Calculated properties

When Al5InN6 (P31m) (+1.5% biaxial strain in the (0001) plane) is calculated with HSE, the theoretical E_g is 4.0 eV. When an isolated sheet of MoWO6 (-0.75% equibiaxial in-plane strain) is calculated with HSE03, the theoretical E_g is 2.0 eV. When GaIn3Se2S2 (P3m1) (+3% isotropic strain within the (0001) plane) is calculated with r²SCAN+D3(BJ), the theoretical E_g is 0.4 eV. When TiZrS4 (P-3m1) is calculated with HSE (remark: doubtful: the step to a band edge, which was taken from another method's bands, may not hold here), the theoretical E_g is 0.8 eV. When Bi2Ag (P6/mmm) is calculated with GGA-PBE, the theoretical E_g is 0.0 eV. In the lab, Bi2Ag (phase not stated) shows a band gap of 0 eV (a metal, no gap). When AlGa2YAs4 (Pm) is calculated with HSE06@PBE, the theoretical E_g is 1.2 eV. When SnGeN2 (Ima2) (+1% isotropic strain within the (001) plane) is calculated with GGA-PBE, the theoretical E_g is 0.8 eV. We ran GGA-PBEsol on AuSn4 (Ccce) (on the lattice of PtSn4) and found that its theoretical E_g is 0.0 eV. When GaB3N2As2 (Pmm2) (at 4 GPa) is calculated with GGA-PBEsol, the theoretical E_g is 0.2 eV. We ran optB88-vdW on Ta2W2Ti (Cm) (uniaxial strain ε = -1.2% along [001]) and found that its theoretical E_g is 0.0 eV. We ran HSE06@PBE on HfPtS4 (P2/m) (-4.5% uniaxial strain along [001], other dimensions held) and found that its theoretical E_g is 1.1 eV. We ran HSE on HfZrSi2O8 (C222) (on the lattice of HfZrTi2O8) and found that its theoretical E_g is 5.0 eV.